Computed values

α-SiO<sub>2</sub> (cristobalite) (101) functionalized with 4.9 NH<sub>2</sub> groups per nm², etch step (*O)3Si(OH) + H2O(g) → (*O)2Si(OH)2 + *OH (H2O breaking the Si-O back bond), cell area 1.63 nm² by r2SCAN+rVV10 (remark: the surface is metastable, as it has a lower form) => vacuum-referenced highest occupied eigenvalue of the slab prior to the step -6.13 eV, E<sub>LUMO</sub> (slab, before reaction, vs. vacuum) -0.61 eV, change in outward dipole moment per cell from the initial surface to the transition state 0.01 e Å
Si(110), with one H on each top Si atom, etch step (*Si)(*SiH)2SiH + H2O(g) + NH3(g) → (*Si)(*SiH)2Si(OH) + H2(g) + NH3(g) (H2O replacing H, with NH3 as the proton's relay), 1.25 nm² cell by r2SCAN+rVV10 (remark: its k-points omit Γ, so the gap may be too wide) => vacuum-referenced highest occupied eigenvalue of the slab prior to the step -5.31 eV, E<sub>LUMO</sub> (slab, before reaction, vs. vacuum) -3.23 eV, highest occupied eigenvalue of the reacted slab, referenced to the vacuum level, with no gas-phase products present -5.38 eV
slab of GaP(001)-2×2 with an adlayer of H atoms, reaction Zn(C2H5)2(g) + H* → ZnC2H5* + C2H6(g) (exchange with a surface group; the molecule's C atom bonds to the surface group's H atom, and the rest of the molecule stays on the surface) at a surface P atom, 1 H/dimer, cell area 1.18 nm² by r2SCAN+rVV10 (remark: its k-points omit Γ, so the gap may be too wide) => position of the slab's highest filled level on the vacuum scale prior to the reaction step -5.05 eV, pre-reaction slab LUMO (vs. vacuum) -3.16 eV, E<sub>HOMO</sub> (slab, vs. vacuum, after reaction, any gas product removed) -4.83 eV
Ge(111):H (1 H per top Ge), etch step (*Ge)3GeH + MeOH(g) → (*Ge)3Ge(OCH3) + H2(g) (MeOH replacing H), cell area 1.25 nm² by r2SCAN+rVV10 (remark: its k-points omit Γ, so the gap may be too wide) => vacuum-referenced highest occupied eigenvalue of the slab prior to the step -4.69 eV, E<sub>LUMO</sub> (slab, before reaction, vs. vacuum) -3.20 eV, highest occupied eigenvalue of the reacted slab, referenced to the vacuum level, with no gas-phase products present -4.67 eV
Ge-terminated Si(001)-2×1, otherwise clean, reaction BCl* → B* + Cl* (decomposition of an adsorbed fragment; the group's Cl moves to a surface Ge atom that is two bonds from its site) bridging the two atoms of one dimer (Ge and Ge), cell area 2.36 nm² by r2SCAN+rVV10 (remark: its k-points omit Γ, so the gap may be too wide; the reference surface isn't in its lowest form) => position of the slab's highest filled level on the vacuum scale prior to the reaction step -5.19 eV, pre-reaction slab LUMO (vs. vacuum) -4.46 eV
hydrogen-covered AlN(000-1), neutral Sc atom on Al's site, 0.75 ML H (per top-layer atom), cell area 1.00 nm² by r2SCAN+rVV10 (remark: its k-points omit Γ, so the gap may be too wide) => HOMO energy of the slab with Sc in the second atomic layer vs. vacuum -4.04 eV, lowest empty level of the slab with Sc in the second atomic layer, with respect to the vacuum level -0.68 eV, highest occupied level of the slab (with Sc in the fourth atomic layer, relative to vacuum) -3.88 eV, lowest unoccupied level of the slab (with Sc in the fourth atomic layer, relative to vacuum) -0.67 eV
β-Si3N4(0001) with 6.0 NH2 and 6.0 NH per nm², reaction N-AlEt2* + NH3 + NH3 → N-AlEt(NH2)* + C2H6 + NH3 (co-reactant's ligand exchange; following N-H* + AlEt3 → N-AlEt2* + C2H6; the grafted Al is bonded to one N and two NH2 of the surface), 1.50 nm² cell by r2SCAN+rVV10 => E<sub>HOMO</sub> (slab, vs. vacuum, after reaction, any gas product removed) -4.49 eV, position of the reacted slab's lowest empty electronic state relative to E<sub>vac</sub> after release of any product gas -0.83 eV, shift in the cell's dipole toward the vacuum after the step and purge of any gaseous product, referenced to the pre-step surface 0.17 e Å
H-covered diamond(111) at 1 monolayer (H : top C = 1:1), etch step (*C)3CH + NF2(g) → (*C)3C• + NHF2(g) (NF2• taking H), cell area 0.88 nm² by r2SCAN+rVV10 (remark: its k-points omit Γ, so the gap may be too wide) => vacuum-referenced highest occupied eigenvalue of the slab prior to the step -3.98 eV, E<sub>LUMO</sub> (slab, before reaction, vs. vacuum) -0.59 eV, highest occupied eigenvalue of the reacted slab, referenced to the vacuum level, with no gas-phase products present -4.11 eV